Calculated properties

Q: What does r2SCAN give for AlN in P63mc (wurtzite structure, in shear on (10-10) along [0001], other stresses relaxed) (remark: past the first instability in r2SCAN)?
A: The energy increase ΔE relative to the unsheared crystal at 28% shear strain is 291.0 meV per atom, the energy increase ΔE relative to the unsheared crystal at 31.5% shear strain is 354.8 meV per atom, the energy increase ΔE relative to the unsheared crystal at 32.4% shear strain is 370.5 meV per atom and the energy increase ΔE relative to the unsheared crystal at 33.2% shear strain is 383.1 meV per atom.

Q: What does r2SCAN give for WSi2 in I4/mmm (C11b structure, in biaxial tension in (110), equal strains in the plane, free along its normal) (remark: past the first instability in r2SCAN)?
A: The strain energy Es at biaxial strain ε = 10% is 365.1 meV per atom, the strain energy Es at biaxial strain ε = 12% is 490.8 meV per atom, the strain energy Es at biaxial strain ε = 14% is 623.1 meV per atom, the strain energy Es at biaxial strain ε = 16% is 758.4 meV per atom and the strain energy Es at biaxial strain ε = 18% is 891.8 meV per atom.

Q: What does r2SCAN give for titanium silicide (TiSi2) in Fddd (C54 structure, axes b < a < c, in compression along [001], other stresses relaxed) (remark: past the first instability in r2SCAN)?
A: The stored elastic energy at 16% strain in compression is 625.6 meV per atom, the stored elastic energy at 16.6% strain in compression is 676.2 meV per atom and the stored elastic energy at 18% strain in compression is 796.8 meV per atom.

Q: What does r2SCAN give for SiO2 in P3121 (α-quartz structure, in tension along [0001], other stresses relaxed)?
A: The strain energy at 42.5% tensile strain is 903.1 meV per atom and the strain energy at 45% tensile strain is 1021.9 meV per atom.

Q: What does r2SCAN give for CoSi2 in Fm-3m (fluorite-type structure, in compression along [100], other stresses relaxed) (remark: past the first instability in r2SCAN)?
A: The stored elastic energy at 14% strain in compression is 203.9 meV per atom, the stored elastic energy at 16% strain in compression is 292.5 meV per atom, the stored elastic energy at 18% strain in compression is 406.8 meV per atom, the stored elastic energy at 20% strain in compression is 552.1 meV per atom, the stored elastic energy at 22% strain in compression is 734.0 meV per atom and the stored elastic energy at 24% strain in compression is 958.3 meV per atom.

Q: What does r2SCAN give for an ordered alloy with C on 1 of 32 Si sites in Si in Fd-3m (neutral Si31C cell of symmetry I-43m, in tension along [111], other stresses relaxed)?
A: The strain energy at 12.8% tensile strain is 167.3 meV per atom.

Q: What does r2SCAN give for W in Im-3m (in compression along [111], other stresses relaxed) (remark: past the first instability in r2SCAN)?
A: The stored elastic energy at 30% strain in compression is 5828.1 meV per atom.

Q: What does r2SCAN give for gallium nitride (GaN) in P63mc (wurtzite structure, in tension along [10-10], other stresses relaxed)?
A: The strain energy at 1% tensile strain is 1.0 meV per atom, the strain energy at 2.5% tensile strain is 6.6 meV per atom, the strain energy at 5% tensile strain is 26.1 meV per atom, the strain energy at 7.5% tensile strain is 57.5 meV per atom, the strain energy at 10% tensile strain is 100.0 meV per atom and the strain energy at 12.5% tensile strain is 151.9 meV per atom.

Q: What does r2SCAN give for Si3N4 in P63/m (β-Si3N4-type structure, in compression along [2-1-10], other stresses relaxed) (remark: the structure may change to another form before the highest stress)?
A: The stored elastic energy at 14.5% strain in compression is 215.2 meV per atom, the stored elastic energy at 14.8% strain in compression is 221.6 meV per atom, the stored elastic energy at 15% strain in compression is 228.4 meV per atom, the stored elastic energy at 15.2% strain in compression is 235.0 meV per atom, the stored elastic energy at 15.5% strain in compression is 241.8 meV per atom and the stored elastic energy at 15.8% strain in compression is 248.8 meV per atom.

Task: estimate the r2SCAN result for NiAl in Pm-3m (in biaxial tension in (111), equal strains in the plane, free along its normal) (remark: past the first instability in r2SCAN).
Answer: strain energy Es at biaxial strain ε = 22% 810.6 meV per atom and strain energy Es at biaxial strain ε = 24% 913.5 meV per atom

Q: What does r2SCAN give for an ordered alloy with Ga on 1 of 4 In sites in indium phosphide (InP) in F-43m (neutral In3GaP4 cell of symmetry P-43m, in shear on (111) along [11-2], other stresses relaxed)?
A: The energy increase ΔE relative to the unsheared crystal at 1.4% shear strain is 0.5 meV per atom, the energy increase ΔE relative to the unsheared crystal at 3.5% shear strain is 2.8 meV per atom, the energy increase ΔE relative to the unsheared crystal at 7% shear strain is 10.6 meV per atom, the energy increase ΔE relative to the unsheared crystal at 10.5% shear strain is 23.0 meV per atom, the energy increase ΔE relative to the unsheared crystal at 14% shear strain is 39.3 meV per atom and the energy increase ΔE relative to the unsheared crystal at 17.5% shear strain is 58.9 meV per atom.

Q: What does r2SCAN give for Ta in Im-3m (in uniaxial strain normal to (110), lateral lattice held) (remark: past the first instability in r2SCAN)?
A: The strain energy at 9% tensile strain is 114.2 meV per atom, the strain energy at 12% tensile strain is 190.2 meV per atom, the strain energy at 15% tensile strain is 278.6 meV per atom, the strain energy at 18% tensile strain is 377.3 meV per atom, the strain energy at 21% tensile strain is 484.5 meV per atom and the strain energy at 24% tensile strain is 598.6 meV per atom.

Task: estimate the PBEsol result for Co in P63/mmc (in compression along [0001], other stresses relaxed).
Answer: stored elastic energy at 0.8% strain in compression 0.8 meV per atom, stored elastic energy at 2% strain in compression 5.5 meV per atom, stored elastic energy at 4% strain in compression 23.0 meV per atom, stored elastic energy at 6% strain in compression 53.6 meV per atom, stored elastic energy at 8% strain in compression 97.8 meV per atom and stored elastic energy at 10% strain in compression 154.4 meV per atom

Task: estimate the r2SCAN result for Mo in Im-3m (in tension along [210], other stresses relaxed).
Answer: strain energy at 13.4% tensile strain 216.4 meV per atom, strain energy at 15% tensile strain 256.6 meV per atom and strain energy at 17.5% tensile strain 314.0 meV per atom

Task: estimate the r2SCAN result for Au in Fm-3m (in tension along [111], other stresses relaxed).
Answer: strain energy at 1% tensile strain 0.4 meV per atom, strain energy at 2.5% tensile strain 2.3 meV per atom and strain energy at 5% tensile strain 9.3 meV per atom

Task: estimate the r2SCAN result for Nb in Im-3m (in shear on (110) along [1-11], other stresses relaxed).
Answer: energy increase ΔE relative to the unsheared crystal at 1.4% shear strain 0.2 meV per atom

Task: estimate the r2SCAN result for zinc oxide (ZnO) in P63mc (wurtzite structure, in shear on (11-22) along [11-2-3], other stresses relaxed).
Answer: energy increase ΔE relative to the unsheared crystal at 17.5% shear strain 47.6 meV per atom, energy increase ΔE relative to the unsheared crystal at 18.4% shear strain 51.4 meV per atom, energy increase ΔE relative to the unsheared crystal at 19.2% shear strain 55.3 meV per atom and energy increase ΔE relative to the unsheared crystal at 21% shear strain 60.0 meV per atom

Task: estimate the r2SCAN result for Cu in Fm-3m (in tension along [100], other stresses relaxed) (remark: past the first instability in r2SCAN).
Answer: strain energy at 10% tensile strain 34.2 meV per atom, strain energy at 12.5% tensile strain 54.0 meV per atom, strain energy at 15% tensile strain 78.0 meV per atom, strain energy at 17.5% tensile strain 106.3 meV per atom, strain energy at 20% tensile strain 138.2 meV per atom and strain energy at 22.5% tensile strain 173.4 meV per atom